{"compound": "HfO2 on InGaZn4O7 (both amorphous)", "system": "O atom (bonded to 1 H at 0.98 Å, 1 Zn at 1.95 Å and 1 Hf at 2.15 Å; bonded to the added H; 0.2 Å into the amorphous HfO2 from the interface) at an O vacancy with added H (charge +3; 1.0 Å into the amorphous HfO2 from the interface) in a stack", "method": "HSE06 ΔSCF", "remark": "atoms' shifts narrowly missed their lab check; one small model of the interface; includes a wider rearrangement of the stack; atoms move off their sites; the passivant doesn't stay bonded at the defect", "O 1s binding energy shift with respect to the same atom without the defect [eV]": 2.37}
{"compound": "one oxygen atom introduced into the amorphous Ni60Nb40 structure", "system": "in one cell, at the highest saddle of the easiest endless path, with nearby atoms Nb 1.96, Ni 1.97, Nb 2.01, Ni 2.09, Nb 2.19 Å away, without zero-point energy", "method": "RPBE on rescaled r2SCAN geometries", "remark": "not checked against measurements; for H in metallic glasses such barriers are mostly above the measured ones; a learned potential made the glass", "activation energy of permeability (per atom, from triplet-state O2 gas) [eV]": -1.28, "activation energy of the diffusion coefficient [eV]": 1.71}
{"compound": "bare Pd(111)", "system": "C atom (bonded to N and 2 C, and to Pd of the surface) of intact adsorbed aniline, coverage 0.95 per nm²", "method": "r2SCAN on r2SCAN+rVV10 geometries", "C Bader charge (ground state) [e]": 0.40, "final-state Bader charge of C, including the core-hole charge [e]": -0.77, "Bader electron gain ΔN of the adsorbate in response to core ionization (overestimates the transferred charge)": 0.89}
{"compound": "alpha-quartz SiO2", "space_group": "P3221", "system": "B on Si's site next to P on Si's site, net spin 1 μB at charge -1 and 0 μB at charge -2, in a metastable form at charge -1", "method": "HSE06 + one-dimensional multiphonon theory", "remark": "one charge is never the lowest (negative U); the pair isn't bound at some charges; one vibration describes it poorly; the repulsion is overstated; such values missed their lab check badly, and real capture can be far faster", "direct MPE electron capture cross section at 300 K (initial charge -1) [cm²]": 3.5e-21, "direct MPE electron capture cross section at 150 K (initial charge -1) [cm²]": 1.7e-23, "direct MPE electron capture cross section at 450 K (initial charge -1) [cm²]": 4.8e-20, "direct multiphonon rate coefficient for electron capture at T = 300 K into the defect with initial charge q = -1 [cm³/s]": 5.8e-14, "local Arrhenius activation energy of the electron-capture cross-section σn at about 300 K, trap charge -1 before capture [eV]": 0.18}
{"compound": "thermal ALD of Rh on Rh(111) from Rh(CH2CHCHCH2)Cp, then chd", "system": "doses: 10 Pa for 2 s then 100 Pa for 10 s, with 5 s purges, chd: 1,3-cyclohexadiene", "method": "a mean-field microkinetic model on optB88-vdW//rev-vdW-DF2 (worse than guessing on published processes)", "remark": "this model missed its lab check; the precursor already loosens a ligand as it lands; the model has no sink for the precursor's carbon, so any that stays limits growth; no sign that the precursor is stable", "ALD process window, max. temperature (50–400 °C scanned) [°C]": 50}
{"compound": "(001)-oriented monoclinic HfO2 between (001)-oriented TaN electrodes", "system": "N atom (bonded to 5 Ta at 2.07 to 2.70 Å; 3.2 Å from the defect's centre; in the electrode's outer plane) at C on O's site (2.2 Å into the monoclinic HfO2(001) from the electrode's outer plane) in a stack", "method": "PBEsol ΔSCF on r2SCAN geometries", "remark": "atoms' shifts narrowly missed their lab check; one small model of the interface; the stack has a lower, rebuilt form", "N 1s CEBE (zero at EF, scale calibrated to one measured line) [eV]": 397.58, "N 1s core-electron binding energy (CEBE) minus its mean inside the electrode without the defect [eV]": -0.43, "initial-state contribution to the N 1s core-level shift relative to the mean line position inside the electrode without the defect [eV]": -0.39, "contribution of final-state effects to the nitrogen 1s XPS shift from the mean peak position inside the electrode of the defect-free system [eV]": -0.04}
{"compound": "the reaction Ru(CO)4* → Ru(CO)3* + CO* on Ru/Si-terminated CsCl-type RuSi(110) precovered with 16.5 Ru per nm²", "system": "0.97 nm² cell", "method": "rev-vdW-DF2", "remark": "this method missed its lab check on clean surfaces' barriers; the program warned about an electronic state; the clean surface's value is doubtful", "ETS(covered) − ETS(clean), both relative to the gas phase [eV]": -2.38}
{"compound": "interstitial carbon close to the interface of SiO2 with the (11-20) face of 4H-SiC", "system": "4.6 Å into the amorphous SiO2 from interface 2, bonded to 1 O + 1 Si at charge +2, bonded to 1 O + 2 Si at charge -2", "method": "HSE06", "remark": "one site in one model", "net spin magnetic moment in charge state -2 [Bohr magnetons]": 0.00, "distance from the C atom to its nearest bonded neighbor, O, in the -2 charge state [Å]": 1.464, "IAO charge on the carbon atom (q = -2) [e]": -0.88}